First-principles data

According to GGA-PBEsol, intermetallic Co2Au10In3Sn (Cm) has a mass per unit volume of 15.41 g/cm3, an avg. NN distance r_NN of 2.796 Å, a lattice constant a of 10.00 Å, a b of 9.235 Å, a c lattice constant of 7.718 Å and a conventional-cell β of 129.5 deg.

According to GGA-PBEsol, iron cobalt boride (FeCo3B4) (Cmc21) has a mass per unit volume of 7.576 g/cm3, an avg. NN distance r_NN of 1.953 Å, a lattice constant a of 6.101 Å, a b of 7.768 Å, a c lattice constant of 5.104 Å and an average distance from Fe to its 7 nearest neighbors of 2.092 Å.

According to r²SCAN+D3(BJ), tantalum niobium sulfide (TaNb3S8) (R-3m) has a mass per unit volume of 5.001 g/cm3, an avg. NN distance r_NN of 2.465 Å, a lattice constant a of 6.740 Å, a c lattice constant of 18.14 Å, an average distance from Ta to its 6 nearest neighbors of 2.459 Å and an average distance from Nb to its 6 nearest neighbors of 2.474 Å.

At the r²SCAN level, intermetallic Cu12Al3Ag (C2/m) shows a mass per unit volume of 8.006 g/cm3, an avg. NN distance r_NN of 2.544 Å, a lattice constant a of 11.52 Å, a b of 7.279 Å, a c lattice constant of 5.209 Å and a conventional-cell β of 115.3 deg.

At the HSE level, copper silver gallium selenide (CuAgGa2Se4) (I-4) shows a mass per unit volume of 5.522 g/cm3, an avg. NN distance r_NN of 2.454 Å, a lattice constant a of 5.815 Å, a c lattice constant of 11.15 Å, an average distance from Cu to its 4 nearest neighbors of 2.463 Å and an average distance from Ag to its 4 nearest neighbors of 2.626 Å.

According to r²SCAN, InAlGa8As2P8 (C2) has a mass per unit volume of 4.288 g/cm3, an avg. NN distance r_NN of 2.383 Å, a lattice constant a of 5.538 Å, a b of 27.71 Å, a c lattice constant of 5.536 Å and a conventional-cell β of 90.01 deg.

At the r²SCAN level, Ta3VPt4 (Fmm2) shows a mass per unit volume of 18.07 g/cm3, an avg. NN distance r_NN of 2.757 Å, a lattice constant a of 5.524 Å, a b of 9.213 Å, a c lattice constant of 9.925 Å and an average distance from V to its 12 nearest neighbors of 2.812 Å.

At the HSE level, aluminum yttrium bismuth oxide (Al2YBiO6) (Cm) shows a mass per unit volume of 6.418 g/cm3, an avg. NN distance r_NN of 1.946 Å, a lattice constant a of 9.799 Å, a b of 3.780 Å, a c lattice constant of 6.338 Å and a conventional-cell β of 99.20 deg.

According to r²SCAN, rubidium gold bromide (Rb2AuBr4) (P4/mmm) has a mass per unit volume of 4.314 g/cm3, an avg. NN distance r_NN of 2.852 Å, a lattice constant a of 7.644 Å, a c lattice constant of 4.528 Å and an average distance from Rb to its 8 nearest neighbors of 3.528 Å.

At the GGA-PBEsol level, cesium tin bismuth iodide (CsSnBiI6) (P-31c) shows a mass per unit volume of 4.387 g/cm3, an avg. NN distance r_NN of 3.165 Å, a lattice constant a of 7.963 Å, a c lattice constant of 16.84 Å and an average distance from I to its 2 nearest neighbors of 3.113 Å.

According to HSE, Ge4Se5O3 (P1) has a mass per unit volume of 4.242 g/cm3, an avg. NN distance r_NN of 2.008 Å, a lattice constant a of 5.960 Å, a b of 6.119 Å, a c lattice constant of 7.914 Å and an average distance from O to its 2 nearest neighbors of 1.767 Å.

According to r²SCAN, Zr4Cu4AlGa3 (P-43m) has a mass per unit volume of 6.675 g/cm3, an avg. NN distance r_NN of 2.582 Å, a lattice constant a of 5.970 Å and an average distance from Cu to its 8 nearest neighbors of 2.585 Å.